Computed values

1. aluminum nitride (P63mc, #186), ordered alloy with C on 1 of 8 N sites, wurtzite structure, neutral Al8N7C cell of symmetry Cm, in tension along [0001], other stresses relaxed: DFT-r2SCAN (remark: the cell distorts with no load, and only one orientation of that was followed; past the peak, where the crystal may have given way) elastic strain energy per atom under a tensile strain of 3.4% 8.6 meV atom⁻¹
2. rock-salt titanium nitride, V_N-mediated P_N diffusion, path: the lowest for long-range travel: RPBE (remark: a rival form or path lies close; not checked against measurements) migration volume ΔVm = ∂Em/∂P 7.0 Å3, lowest slope of migration energy vs. tensile biaxial strain in the (001) plane among hop orientations -256 meV/%, dE_m/dε for in-plane biaxial strain, (001) plane (ε > 0 in tension, max. over orientations) -139 meV/%, lowest (signed) strain coefficient of the migration energy among orientations, under uniaxial tension along [100] -104 meV/%, largest (most positive) strain coefficient of the migration energy among orientations, under uniaxial tension along [100] -9 meV/%
3. sinoite (disilicon dinitride oxide), B_Si–H_i center, q = +1, S = 1/2, approximately C1 symmetry: DD-PBE0 on HSE06 geometries total spin population on the B atoms -0.01 electrons, total spin population on the H atoms 0.00 electrons, total spin population on the N atoms 0.94 electrons, total spin population on the O atoms 0.07 electrons, total spin population on the Si atoms 0.00 electrons
4. orthorhombic Hf0.5Zr0.5O2(100)/amorphous SiO2 stack, Si atom (bonded to 4 O at 1.59 to 1.82 Å; 2.9 Å from the defect's centre; 6.1 Å into the amorphous SiO2 from the interface) at an O vacancy (charge +2; 4.6 Å into the amorphous SiO2 from the interface) in a stack: HSE06 ΔSCF (remark: atoms' shifts narrowly missed their lab check; one small model of the interface; the alloy is an ordered stand-in; atoms move off their sites; the frozen core made Si's shifts 12% too large in test molecules; not converged with the cell's size) defect-induced shift in the Si 2p binding energy of the same atom 1.52 eV
5. amorphous In-Ga-Zn oxide (In:Ga:Zn = 3:1:1), 98 O atoms, defect-free, quenched sample 2: HSE06 on r2SCAN geometries (remark: such values missed their lab check; a learned potential made the glass) mean absolute ¹⁷O quadrupolar coupling constant C_Q over all sites 3.22 MHz, ¹⁷O QCC C_Q (mean magnitude over the 32 oxygen atoms coordinated to 3 metal centers) 4.63 MHz, ¹⁷O QCC C_Q (mean magnitude over the 66 oxygen atoms coordinated to 4 metal centers) 2.53 MHz
6. step in which adsorbed RuCl4 and adsorbed AlCl3 react to give adsorbed AlCl4 and adsorbed RuCl3 on Al-terminated RuAl(100): harmonic transition-state theory on RPBE//rev-vdW-DF2 (remark: a bond is so stretched that an adsorbate may be little more than its pieces; close to its periodic image, so may depend on the cell's size) log10(k_rev/s⁻¹) at 300 °C, per site at unit coverages -2.0
7. diamond cubic silicon (Fd-3m, #227), In_Si–Sn_Si center, charge 0, spin 1/2, about C3v symmetry, nucleus: Si with 4 Si at 2.35 to 2.36 Å, 5.86 Å from the atom with the most spin, mean of 3 alike: DFT-HSE06 atomic spin population (Voronoi partitioning) 0.015 electrons, atomic s spin population ρs (PAW sphere) 0.001 electrons, net p-electron spin within the atom's projector augmented-wave sphere 0.006 electrons, integrated d spin density inside the atomic PAW sphere 0.001 electrons
8. gas-phase dissociative electron attachment e⁻ + AlCl(NEt2) → AlCl + NEt2⁻: ωB97M-V//ωB97X-D3(BJ) (remark: not checked against measurements) thermochemical onset at 0 K 0.98 eV
9. amorphous InGaZnO4 bearing 6.9 OH groups per square nanometer, surface O atom (bonded to Ga, and to Si of the adsorbate; 0.1 Å above the adsorbate-free surface's top heavy atom) beside the adsorbed product of the step O-H* + SiH3(NiPr2) → O-SiH3* + HNiPr2, surface coverage 0.86 nm⁻²: PBEsol ΔSCF on r2SCAN+rVV10 geometries (remark: its lab check passed, but had no case like this; one small patch, and a learned potential made the glass; the surface is metastable, as it has a lower form; the product may have lower forms) O 1s XPS binding energy referred to the vacuum level of the surface before adsorption and calibrated to a single measured peak 536.10 eV, O 1s binding energy shift relative to the substrate peak 1.45 eV
10. free pair of neutral carbon and copper atoms, lowest-lying state found, classical elastic scattering, repulsive part of the interaction, vs. relative kinetic energy: scalar-relativistic r2SCAN (remark: not checked against measurements) transport cross-section σtr at E = 100 eV 1.86 Å², transport cross-section σtr at E = 300 eV 1.08 Å², transport cross-section σtr at E = 1000 eV 0.519 Å², transport cross-section σtr at E = 3000 eV 0.214 Å²
11. MoI3 on Mo(321): r2SCAN+rVV10//rev-vdW-DF2 (remark: the same calculation in rev-vdW-DF2 missed its lab check on binding energies; a bond is so stretched that an adsorbate may be little more than its pieces; some starts fell apart, so it may be short-lived) ΔG_ads (harmonic approximation, 200 °C, 10 Pa) -7.02 eV, ΔG_ads (harmonic approximation, 300 °C, 10 Pa) -6.72 eV, ΔG_ads (harmonic approximation, 400 °C, 10 Pa) -6.44 eV
12. uncovered (0001) face of ruthenium, band of the in-plane vibration of H bonded to three Ru (the lower in wavenumber of 2 such; one mode per cell) at the reacting site before the step Et* + H* → C2H6 (earlier: C2H6 dissociates at a bond to H), computational cell 1.0 nm² in area: r2SCAN+rVV10 (remark: such values missed their lab check in r2SCAN+rVV10) harmonic wavenumber 799 cm^-1, ω_harm (D in place of H) 566 cm^-1
13. wurtzite-type GaN with neodymium substituted on 8.33% of the cation sites, stress-free, one Ga44Nd4N48 SQS, most favourable unconstrained ferroelectric reversal path identified in a cell of 48 f.u.: DFT-PBEsol (remark: not checked against measurements) ferroelectric switching barrier 88.6 meV per formula unit
14. PdAl (P213, #198), randomly placed Pd atoms on Al sites, defect-to-lattice-site ratio 6.2:100, corresponding to 12% of the aluminum positions: r2SCAN on PBEsol geometries density of states at the Fermi level 0.34 states/(eV atom)
15. F atom elimination from SiF2(NCO) upon gas-phase electron capture to leave the SiF(NCO)⁻ anion: ωB97M-V//ωB97X-D3(BJ) (remark: not checked against measurements) thermochemical onset at 0 K 3.78 eV
16. otherwise H-terminated Si(110), reaction SiCl3* + H* → SiCl2* + HCl(g) (elimination from an adsorbed fragment; the group's Cl leaves with the other site's H, and its Si atom bonds to that site) at two bonded surface atoms (Ge-SiCl3 and Ge-H), simulation box cross-sectional area: 1.25 nm2: HSE06-D3(BJ)//r2SCAN+rVV10 (remark: not checked against measurements) reaction energy to the separated products 2.38 eV, reaction energy (to the adsorbed products, before desorption) 2.17 eV, desorption energy of the gas-phase product 0.22 eV
17. H⁺ + CF3O⁻ ion-pair channel of gas-phase CF3OH under electron impact, parent molecule: trifluoromethanol: ωB97M-V//ωB97X-D3(BJ) (remark: not checked against measurements) thermochemical onset at 0 K 14.01 eV
18. 2-cation-layer free-standing (0001) slab of hexagonal wurtzite ZnO (P63mc), (2×2) surface cell of 36 Å², F⁻ added to the positive face and H⁺ to the negative face, 2 of each: r2SCAN+rVV10 (remark: the same calculation in HSE06 missed its lab check; sensitive to the arrangement of H; the k-mesh can miss a band edge) bulk-referenced ionization potential of the positively polarized surface 6.83 eV, IP (bulk VBM, P⁻ surface) 5.18 eV
19. bulk InP (F-43m) in which 3.12% of the indium sites are occupied by magnesium (impurity density 6.1×10²⁰ cm⁻³), non-SOC calculation, ordered array of charge-neutral dopants, undoped r2SCAN+rVV10 cell parameters: HSE06 on r2SCAN geometries (remark: this method missed its lab check) calculated dopant-induced band-gap change ΔEg between host-derived band edges 0.030 eV
20. amorphous GeS2, reaction Ge-S + H2O → Ge-OH + H-S of one molecule with one Ge-S bond, at one 2.15 Å bond picked for a low transition state, with the attacked Ge bonded to 3 S, and the leaving S to 2 Ge at an angle of 105° to the bond: PBE0-D3(BJ) on r2SCAN+rVV10 geometries (remark: a learned potential made the glass; the attacked bond doesn't fully break) calculated HOMO–LUMO gap of the transition-state cell at Γ 3.16 eV, calculated HOMO–LUMO gap of the product cell at Γ 3.00 eV
21. F⁻ + Mg(NH2)⁺ ion-pair channel of gas-phase MgF(NH2) under electron impact: ωB97M-V//ωB97X-D3(BJ) (remark: not checked against measurements) thermochemical onset at 0 K 9.78 eV
22. clean (110) facet of W, reaction Hf(NMe2)4 → C8H23HfN4* + H* (by C-H scission; Hf(NMe2)4 = tetrakis(dimethylamido)hafnium) at a full inhibitor layer of hexamethyldisilazane (bound by SiMe3(NHSiMe3) → Si2C6H18N* + ½ H2; 2.0 per nm²), supercell area 1.48 nm², p_gas = 10 Pa: transition-state theory on rev-vdW-DF2//r2SCAN+rVV10 (remark: not checked against measurements; an unconfirmed saddle; the inhibitors move aside, over an unknown barrier; with estimated vibrations) common logarithm of the forward reaction rate coefficient (per second, from the adsorbed state) at 250 °C -3.1
23. gas-phase ion-pair formation e⁻ + Ga(CH2tBu)Cl2 → Ga(CH2tBu)Cl⁺ + Cl⁻ + e⁻: B2GP-PLYP-D3(BJ)//ωB97X-D3(BJ) (remark: not checked against measurements) thermochemical onset at 0 K 7.36 eV
24. rhombohedral yttrium oxyfluoride, point defect Ta_i: G0W0@r2SCAN + r2SCAN relaxation energies (remark: a lower state may be missing; spin-orbit coupling matters here, and is left out; less sure for a partly filled d or f shell; the host's gap may be too narrow; not converged with the cell's size; not checked against measurements) charge-state transition level (2+/+) referenced to the VBM 4.41 eV